First-principles data

[DFT-r2SCAN] SrB2O3F2 (P2_1): calculated band gap = 8.1 eV
[r²SCAN+U] CsRbCr2F6 (P4/m): calculated band gap = 2.3 eV